trigonal Zn2PdNi2Ca [P-3m1]
functional: PBEsol
formation energy: -0.26 eV/atom

tetragonal Zn3BeO4 [I-42m], pressurized to 2.5 GPa
functional: PBEsol
volume: 10.1 Å³/atom

tetragonal NiZrSi [P4/nmm]
functional: MACE-MPA-0 (machine-learned potential)
shear modulus (Hill average): 94.44 GPa
Young's modulus (Hill average): 238.6 GPa
elastic constant C11: 263.2 GPa
elastic constant C12: 109.0 GPa
elastic constant C13: 124.1 GPa
elastic constant C33: 272.3 GPa

SrScZn2Ga2 [P-3m1], on the lattice of SrYZn2Ga2
functional: r2SCAN
remark: without LO-TO splitting
highest zone-center phonon: 203 cm-1